Computed values

Compound  Space group  System  Functional  Result
BiZnI  Cmcm  -  r2SCAN+D3(BJ)  mass density 6.208 g cm⁻³; average nearest-neighbor distance 2.683 Å; lattice parameter a 4.782 Å; length of lattice vector b 20.96 Å; lattice constant c 4.284 Å; average distance from the Bi site to its 4 nearest neighbors 2.828 Å
ordered PbSe₁.₅S₀.₅  R-3m  -  DFT-PBEsol  electronic density of states near the Fermi level (within about 0.4 eV) 0.624 states/eV per atom; frequency of the highest optical mode at Γ in the computed cell 234.4 cm^-1; excess enthalpy over a mechanical mixture of Fd-3m PbS₂ and Fd-3m PbSe₂ 2.873 meV atom⁻¹
ordered CdGeP₁.₅As₀.₅  C2  -  HISS  atomic volume 22.7 Å^3/atom
Al₂STe₂  Imm2  using the Ga₂STe₂ cell parameters  DFT-HSE06  theoretical E_g^dir 3.415 eV
CuLaSc₂  P4mm  -  PET-OMat-S (machine-learned potential)  atomic volume 24.3 Å^3/atom
CuCs₄KO₂Se  P4/mmm  -  DFT-HSE06  theoretical E_g^dir 2.094 eV
Bi-I  -  +1.5% uniaxial deformation along [1-100]  BEEF-vdW  softest optical mode frequency at q = 0 (negative if unstable) 76.95 cm^-1
ZnCdO2  P4/mmm  +3.6% uniaxial strain along [001]  vdW-DF2  softest optical mode frequency at q = 0 (negative if unstable) -173.7 cm^-1